Simulation summary

formula & symmetry & theory & rigidity modulus [GPa] & modulus of elasticity in tension [GPa] \\
\hline
Cu3F7Na & C2/c, monoclinic & r²SCAN+U+rVV10 & 32 & 84 \\
AsP2Sr3 & P-62m, hexagonal & r2SCAN & 27 & 68 \\
Fe5Ga2Si & I4/mmm, tetragonal & r2SCAN & 73 & 190 \\
ordered MgTe0.75Se0.25 & P-4m2, tetragonal & r2SCAN & 14 & 39 \\